Calculated properties

GGA-PBEsol predicts that VNbWRu$_3$ (No. 99) (-1.6% biaxial strain in the (001) plane) has a density of states within about 0.2 eV of the Fermi level of 0.990 states/eV per atom, an energy relative to the unstrained cell of 6.360 meV/atom and a mean in-plane stress, positive in tension of -3.674 GPa.

GGA-PBEsol predicts that Sn2Te (Cmcm) has a density of states within about 0.2 eV of the Fermi level of 0.441 states/eV per atom.

r²SCAN+D3(BJ)-ATM gives Mg$_2$Pt$_2$ZnIn (No. 115) (at 8 GPa) a density of states within about 0.2 eV of the Fermi level of 0.382 states/eV per atom.

r²SCAN gives Ta$_2$Nb$_2$VC$_5$ (No. 160) (+1.5% biaxial strain in the (0001) plane, other dimensions held) a density of states within about 0.2 eV of the Fermi level of 0.378 states/eV per atom and a mean in-plane stress, positive in tension of 10.36 GPa.

MGGAC gives CrFe$_3$Te$_4$ (No. 215) a density of states within about 0.2 eV of the Fermi level of 0.438 states/eV per atom, a spin polarisation near the Fermi level of 96.04 % and a largest spin moment on one atom of 2.557 μB.

r²SCAN predicts that θ-Al$_2$Cu (-2.4% biaxial strain in the (100) plane) has a density of states within about 0.2 eV of the Fermi level of 0.311 states/eV per atom and a mean in-plane stress, positive in tension of -5.554 GPa.

HISS gives Sr$_2$PtCd$_3$Ga$_4$ (No. 115) a density of states within about 0.2 eV of the Fermi level of 0.354 states/eV per atom.

HSEsol predicts that Pt$_2$Te$_3$ (No. 166) has a density of states within about 0.2 eV of the Fermi level of 0.219 states/eV per atom.

GGA-PBEsol predicts that MgLa$_2$CoO$_6$ (No. 148) (-0.8% uniaxial strain along [0001]) has a density of states within about 0.2 eV of the Fermi level of 0.553 states/eV per atom, a spin polarisation near the Fermi level of -99.91 %, a largest spin moment on one atom of 0.730 μB, an energy relative to the unstrained cell of 0.541 meV/atom and a uniaxial stress, positive in tension of -1.895 GPa.

LDA+SOC predicts that TiRuPtCu (No. 47) (at 6 GPa) has a density of states within about 0.2 eV of the Fermi level of 0.885 states/eV per atom and a mean Fermi velocity of 2.666 10⁵ m/s.

r²SCAN gives Y$_4$SbTe$_3$ (No. 65) a density of states within about 0.2 eV of the Fermi level of 0.467 states/eV per atom.

r²SCAN+rVV10 predicts that Al$_2$Bi$_2$Se$_5$ (No. 164) (on the lattice of In2Bi2Se5) has a density of states within about 0.2 eV of the Fermi level of 0.260 states/eV per atom.

MS2 predicts that Pb$_2$CaNAs (No. 123) has a density of states within about 0.2 eV of the Fermi level of 0.378 states/eV per atom.

GGA-PBEsol predicts that Pt$_4$Ag$_3$ (No. 139) has a density of states within about 0.2 eV of the Fermi level of 1.032 states/eV per atom.

LDA predicts that V3TeSe (Cmcm) (remark: doubtful) has a density of states within about 0.2 eV of the Fermi level of 0.802 states/eV per atom.

HSE gives WPt2Co (Cmcm) (on the lattice of WRh2Co) a density of states within about 0.2 eV of the Fermi level of 0.450 states/eV per atom, a spin polarisation near the Fermi level of -12.48 % and a largest spin moment on one atom of 2.136 μB.

r²SCAN gives YFe2GeP (I4mm) (+2.4% uniaxial strain along [110], other dimensions held) a density of states within about 0.2 eV of the Fermi level of 0.503 states/eV per atom, an energy relative to the unstrained cell of 7.899 meV/atom and a uniaxial stress, positive in tension of 7.122 GPa.

rSCAN predicts that ScTe (P63/mmc) (-0.75% biaxial strain in the (10-10) plane) has a density of states within about 0.2 eV of the Fermi level of 0.577 states/eV per atom.

mBEEF gives YCdAl4 (F-43m) a density of states within about 0.2 eV of the Fermi level of 0.637 states/eV per atom.

optB86b-vdW gives Ta$_2$CrCu (No. 123) a density of states within about 0.2 eV of the Fermi level of 0.917 states/eV per atom and a mean Fermi velocity of 2.908 10⁵ m/s.

GGA-PBEsol predicts that Ir$_3$Te$_4$ (No. 166) (-1.6% biaxial strain in the (11-20) plane) has a density of states within about 0.2 eV of the Fermi level of 0.793 states/eV per atom, an energy relative to the unstrained cell of 4.324 meV/atom and a mean in-plane stress, positive in tension of -2.038 GPa.

GGA-PBEsol gives Fe$_2$Ir$_4$Pt$_3$ (No. 12) (on the lattice of Fe2Ir4Ni3) a density of states within about 0.2 eV of the Fermi level of 0.978 states/eV per atom, a spin polarisation near the Fermi level of 6.98 % and a largest spin moment on one atom of 2.014 μB.

SCAN predicts that VPdAu (No. 47) (+2% uniaxial strain along [001], other dimensions held) has a density of states within about 0.2 eV of the Fermi level of 0.706 states/eV per atom.

GAM gives TiSi3NbC5 (P3m1) (+1% uniaxial strain along [0001], other dimensions held) a density of states within about 0.2 eV of the Fermi level of 0.299 states/eV per atom, an energy relative to the unstrained cell of 1.124 meV/atom and a uniaxial stress, positive in tension of 3.715 GPa.

r²SCAN predicts that Ti$_2$ZrCo$_3$ (No. 123) (on the lattice of Hf2ZrCo3) (remark: doubtful) has a density of states within about 0.2 eV of the Fermi level of 0.539 states/eV per atom, a spin polarisation near the Fermi level of 61.82 %, a largest spin moment on one atom of 1.632 μB and an orbital moment of the most magnetic element of 0.041 μB.

GGA-PBEsol predicts that RhAlCu2 (Pmm2) (-3% biaxial strain in the (001) plane) has a density of states within about 0.2 eV of the Fermi level of 0.402 states/eV per atom, an energy relative to the unstrained cell of 21.98 meV/atom and a mean in-plane stress, positive in tension of -9.485 GPa.

LDA+SOC predicts that MgPt5Pd2 (I4/mmm) has a density of states within about 0.2 eV of the Fermi level of 1.011 states/eV per atom.

HSE gives ordered RuNiCuAl$_{0.5}$Ga$_{0.5}$ (No. 99) a density of states within about 0.2 eV of the Fermi level of 0.686 states/eV per atom.

optPBE-vdW predicts that TiMoS$_2$Te$_2$ (No. 187) has a density of states within about 0.2 eV of the Fermi level of 0.760 states/eV per atom.

WC gives BiTe$_2$ (No. 12) a density of states within about 0.2 eV of the Fermi level of 0.277 states/eV per atom.

GGA-PBEsol predicts that LaPo (lanthanum polonide) (No. 225) has a density of states within about 0.2 eV of the Fermi level of 0.764 states/eV per atom, a mean Fermi velocity of 5.952 10⁵ m/s, a shear modulus (Hill average) of 19.26 GPa, a Young's modulus (Hill average) of 51.74 GPa, an elastic constant C11 of 143.5 GPa and an elastic constant C12 of 10.60 GPa.

GGA-PBEsol predicts that TbMnSb$_2$ (No. 129) (-1.2% biaxial strain in the (001) plane) has a density of states within about 0.2 eV of the Fermi level of 2.312 states/eV per atom, a spin polarisation near the Fermi level of -61.86 %, a largest spin moment on one atom of 5.810 μB, an energy relative to the unstrained cell of 2.887 meV/atom and a mean in-plane stress, positive in tension of -1.739 GPa.